DFT results

FeO7SbYb2 (#74) was studied in r2SCAN+U, where its Sb–O nearest-neighbor distance equals 1.96 Å, its Fe–O nearest-neighbor distance equals 2.00 Å and its Yb–O nearest-neighbor distance equals 2.17 Å.